First-principles data

1. rock salt CsI (001) surface, 3.8 Å thin film: GGA-PBE surface energy γ 0.08 J/m^2